First-principles data

compound & symmetry & system & observed & functional & electron work function [eV] \\
\hline
body-centered cubic Li (110) surface & - & 12.1 Å thick & Li (bcc, Im-3m): work function 2.9 eV (polycrystal, field emission) & PBE+D3(BJ) & 3.49 \\
B20 NiSi (110) surface & - & 9.5 Å thick & NiSi (Pnma): work function 4.84 eV (approximate value) & GGA-PBE & 4.71 \\
cubic CaAu2Cd (110) surface & Fm-3m & 4.9 Å thick & - & r2SCAN meta-GGA & 3.26 \\
Nb4FeSe8 & C2/m & sheet, 1 layer & - & PBE+D3(BJ) & 5.40 \\